PBEsol run on Ca2Rh2Sb (010) surface (C2/c, #15), 11.3 Å thick film finished: work function = 3.5 eV
rMS-RPBEl run on La6RhCo2 (P-31m), (11-20) surface, 13.9 Å film finished: work function = 2.4 eV
r²SCAN run on Nb2Mo3Si10 (Fmmm), (001) surface, 11.4 Å film finished: work function = 3.7 eV
HSE06 run on SrPd2InSn, (100)-oriented film, ~9 Å thick, indexed on the ordered crystal's axes, outermost Sn replaced by Pb finished: work function = 3.6 eV
HISS run on CaNi2Cu4 (101) surface (I4/mmm, #139), 11.3 Å thick film finished: work function = 4.4 eV
HSE06 run on Ti4Ga5Sn (110) surface (P4/m, #83), 4.5 Å thick film finished: work function = 3.6 eV
r2SCAN+rVV10+SOC run on HfTaSe2Te2 (P2/m, #10), atomically thin sheet, 1 monolayer finished: work function = 4.6 eV
PBEsol run on Sr2Pd2Ga (100) surface (Fdd2, #43), 5.1 Å thick film finished: work function = 2.9 eV